First-principles data

Calculations on Sr6Au5Bi (space group Cmmm) with DFT (r2SCAN) yield a ΔEf of -0.8 eV per atom.

Calculations on Sc3Co2 (space group P-3m1) with DFT (r2SCAN) yield a ΔEf of -0.1 eV per atom.

With r2SCAN+rVV10, we obtain for SrAuScTe3 (space group Pnma) a ΔEf of -1.3 eV per atom.

With DFT (r2SCAN), we obtain for SrIr2Si2 (space group Fddd) a ΔEf of -1.0 eV per atom.

Calculations on TaCoAu (space group Cmcm) with DFT (r2SCAN) yield a ΔEf of -0.1 eV per atom.

Calculations on NiPd2Pt6 (space group C2/m) with DFT (r2SCAN) yield a ΔEf of -0.1 eV per atom.

Calculations on IrPd2In4 (space group I4/mmm) with DFT (r2SCAN) yield a ΔEf of -0.4 eV per atom.

With r2SCAN+rVV10, we obtain for C10H8AgN2O10V4 (space group P-1) a ΔEf of -1.0 eV per atom.